DFT (PBE) gives a substitutional Al impurity at the Si site (site 3 of 3) in TaSiC₂ [P3m1] (on 1 of 9 sublattice sites) (remark: doubtful: it includes the strain energy of another functional's geometry) a substitution energy E_sub of -0.47 eV.